Calculated properties

crystal & symmetry & method & remark & net magnetic moment [μB/atom] \\
\hline
triclinic Zr$_{7}$CoO$_{16}$ & P1 & r²SCAN & - & 0.04 \\
triclinic Ba$_{3}$Cr$_{4}$SbP$_{8}$O$_{32}$ & P1 & r2SCAN+U & the magnetic order is undecided & 0.19 \\
orthorhombic Sn$_{3}$FeTc$_{2}$ & Cmmm & r²SCAN & - & 0.00 \\
rhombohedral Al$_{5}$Fe$_{12}$Dy$_{2}$ & R3m & r²SCAN & 4f moments left out & 1.53 \\
AgInSiSe4 & I-4 & r2SCAN+rVV10 & - & 0.00 \\
tetragonal Sn$_{7}$Be$_{8}$SiAs$_{16}$ & I$\bar{4}$ & r2SCANh & - & 0.00 \\
tetragonal ordered CaSe$_{0.5}$S$_{0.5}$ & I$\bar{4}$2d & r2SCAN+rVV10 & - & 0.00 \\
monoclinic PtPdSi$_{2}$ & P2$_{1}$/m & r²SCAN & - & 0.00 \\